Computed values

gaseous MnO3Cl, name: chlorotrioxomanganese; ωB97M-V//ωB97X-D3(BJ); O-centred 2p character of the orbital holding the additional electron in the structurally relaxed anion: 70 %; Mn-centred 3d character of the orbital holding the additional electron in the structurally relaxed anion: 28 %; excess-electron orbital RMS radius (optimised anion): 1.3 Å
bare Mo(110) following nitrogen adsorption, 3.6 × 10¹⁴ cm⁻² N added, 0.84 nm² slab cell; rev-vdW-DF2//r2SCAN+rVV10 (remark: r2SCAN+rVV10 missed its lab check on level shifts); work function Φ: 5.18 eV; change in surface work function compared with the surface before modification: 0.40 eV